Crystal, Space group, Case, Functional, Result
Ba3SnTi2O9, P4/mmm, (100) in-plane biaxial strain of -1%, r2SCAN+D3(BJ)-ATM, strain energy per atom 2.925 meV per atom; average of the two in-plane principal stresses (tension taken as positive) -3.659 GPa
SnSiGe2, Cm, +1% axial strain in the [100] direction, DFT (LDA), strain energy per atom 0.844 meV per atom; longitudinal stress in uniaxial tension (+) or compression (−) 1.188 GPa